{"formula": "lithium barium gallium phosphide (LiBaGaP2)", "sg": "C2/m, monoclinic", "case": "(100) surface plane, 10.8 Å thick layer", "xc": "DFT-HSE06", "electron affinity [eV]": 2.47}